Simulation summary

[DFT-HSE06] GdBi₂O₄Br (space group P4/mmm): ΔH_f = -2.0 eV/atom
[r²SCAN+U] SrMoSiO₅ (space group C2/c): calculated energy gap = 1.0 eV